Simulation summary

Within rev-vdW-DF2, InSb4Te7 (P-3m1) is found to have a calculated bandgap of 0.00 eV.

C8H8OSe2 (P-1) was studied in DSH, where its calculated bandgap equals 3.70 eV.